Computed values

a short-circuited SrRuO₃/BaTiO₃/SrRuO₃ (001) capacitor with a tetragonal P4mm film and RuO₂-terminated electrodes (tFE = 17 cation layers, BaO-terminated, film strain εxx = εyy = -1%, cubic perovskite SrRuO₃ strained to the FE lattice, sharp interfaces, single domain, layer index starting at the interface at the tail of P) was studied in r2SCAN+rVV10 (remark: not checked against measurements), where its average Bader charge of the cations in cation plane 13 equals 1.56 e, its average Bader charge of the cations in cation plane 14 equals 2.30 e, its average Bader charge of the cations in cation plane 15 equals 1.56 e, its average Bader charge of the cations in cation plane 16 equals 2.28 e and its average Bader charge of the cations in cation plane 17 equals 1.56 e.